Computed values

Q: What does r2SCAN+rVV10 with HSE06 band edges give for a MoTeSe/MoxW1−xTe2 (x = 0.75) van der Waals heterostructure (remark: this method failed a lab check: barrier for holes)?
A: The valence band discontinuity ΔEv (positive if higher in the bottom layer) is 0.694 eV.

Task: estimate the r2SCAN+rVV10 with HSE06 band edges result for a MgBr2/BiITe van der Waals heterostructure (remark: this method failed a lab check: barrier for holes).
Answer: valence band discontinuity ΔEv (positive if higher in the bottom layer) 2.29 eV

Q: What does r2SCAN+rVV10 with HSE06 band edges give for a PtTeSe/HfSe2 van der Waals heterostructure (remark: this method failed a lab check: barrier for holes)?
A: The valence band discontinuity ΔEv (positive if higher in the bottom layer) is -0.222 eV.

Task: estimate the r2SCAN+rVV10 with HSE06 band edges result for a GeI2/PbFI van der Waals heterostructure (remark: this method failed a lab check: barrier for holes).
Answer: valence band discontinuity ΔEv (positive if higher in the bottom layer) -0.673 eV

Q: What does r2SCAN+rVV10 with HSE06 band edges give for a CdBr2/ZrSSe van der Waals heterostructure (remark: this method failed a lab check: barrier for holes)?
A: The valence band discontinuity ΔEv (positive if higher in the bottom layer) is 1.57 eV.

Q: What does r2SCAN+rVV10 with HSE06 band edges give for a PtSe2/PtSeTe van der Waals heterostructure (remark: this method failed a lab check: barrier for holes)?
A: The valence band discontinuity ΔEv (positive if higher in the bottom layer) is 0.854 eV.

Task: estimate the r2SCAN+rVV10 with HSE06 band edges result for a MoSi2N4/MoS2 van der Waals heterostructure (remark: this method failed a lab check: barrier for holes).
Answer: valence band discontinuity ΔEv (positive if higher in the bottom layer) -0.262 eV

Q: What does r2SCAN+rVV10 with HSE06 band edges give for a LaOI/ZrSe3 van der Waals heterostructure (remark: this method failed a lab check: barrier for holes)?
A: The valence band discontinuity ΔEv (positive if higher in the bottom layer) is 1.20 eV.

Task: estimate the r2SCAN+rVV10 with HSE06 band edges result for a SnO/WS2 van der Waals heterostructure (remark: this method failed a lab check: barrier for holes).
Answer: valence band discontinuity ΔEv (positive if higher in the bottom layer) 0.324 eV

Task: estimate the r2SCAN+rVV10 with HSE06 band edges result for a CdCl2/GaS van der Waals heterostructure (remark: this method failed a lab check: barrier for holes).
Answer: valence band discontinuity ΔEv (positive if higher in the bottom layer) 2.12 eV

Task: estimate the r2SCAN+rVV10 with HSE06 band edges result for a LaOCl/WTe2 van der Waals heterostructure (remark: this method failed a lab check: barrier for holes).
Answer: valence band discontinuity ΔEv (positive if higher in the bottom layer) 3.37 eV

Task: estimate the r2SCAN+rVV10 with HSE06 band edges result for a ZrSe2/phosphorene van der Waals heterostructure (remark: this method failed a lab check: barrier for holes).
Answer: valence band discontinuity ΔEv (positive if higher in the bottom layer) 0.525 eV

Task: estimate the r2SCAN+rVV10 with HSE06 band edges result for an InSe/PtS2 van der Waals heterostructure (remark: this method failed a lab check: barrier for holes).
Answer: valence band discontinuity ΔEv (positive if higher in the bottom layer) -0.409 eV

Q: What does r2SCAN+rVV10 with HSE06 band edges give for a SnSe2/BiITe van der Waals heterostructure (remark: this method failed a lab check: barrier for holes)?
A: The valence band discontinuity ΔEv (positive if higher in the bottom layer) is 0.642 eV.

Task: estimate the r2SCAN+rVV10 with HSE06 band edges result for SnS2 on HfS2 (remark: this method failed a lab check: barrier for holes).
Answer: valence band discontinuity ΔEv (positive if higher in the bottom layer) 0.504 eV

Q: What does r2SCAN+rVV10 with HSE06 band edges give for Mo0.5W0.5Se2 on HfSe2 (remark: this method failed a lab check: barrier for holes)?
A: The valence band discontinuity ΔEv (positive if higher in the bottom layer) is -0.410 eV.

Q: What does r2SCAN+rVV10 with HSE06 band edges give for WTeS on GaSe (remark: this method failed a lab check: barrier for holes)?
A: The valence band discontinuity ΔEv (positive if higher in the bottom layer) is -0.314 eV.

Q: What does r2SCAN+rVV10 with HSE06 band edges give for a Sb2Te2Se/MoTeS van der Waals heterostructure (remark: this method failed a lab check: barrier for holes)?
A: The valence band discontinuity ΔEv (positive if higher in the bottom layer) is -0.928 eV.

Q: What does r2SCAN+rVV10 with HSE06 band edges give for a GeS/Bi2Te2Se van der Waals heterostructure (remark: this method failed a lab check: barrier for holes)?
A: The valence band discontinuity ΔEv (positive if higher in the bottom layer) is -0.139 eV.

Q: What does r2SCAN+rVV10 with HSE06 band edges give for a PtSeS/WSeS van der Waals heterostructure (remark: this method failed a lab check: barrier for holes)?
A: The valence band discontinuity ΔEv (positive if higher in the bottom layer) is 0.780 eV.

Q: What does r2SCAN+rVV10 with HSE06 band edges give for PtSeTe on HfNBr (remark: this method failed a lab check: barrier for holes)?
A: The valence band discontinuity ΔEv (positive if higher in the bottom layer) is -2.20 eV.

Q: What does r2SCAN+rVV10 with HSE06 band edges give for a WTeSe/MoSeS van der Waals heterostructure (remark: this method failed a lab check: barrier for holes)?
A: The valence band discontinuity ΔEv (positive if higher in the bottom layer) is -0.862 eV.

Q: What does r2SCAN+rVV10 with HSE06 band edges give for a WS2/ZrNCl van der Waals heterostructure (remark: this method failed a lab check: barrier for holes)?
A: The valence band discontinuity ΔEv (positive if higher in the bottom layer) is -1.57 eV.

Q: What does r2SCAN+rVV10 with HSE06 band edges give for a HfNBr/GaGeTe van der Waals heterostructure (remark: this method failed a lab check: barrier for holes)?
A: The valence band discontinuity ΔEv (positive if higher in the bottom layer) is 1.74 eV.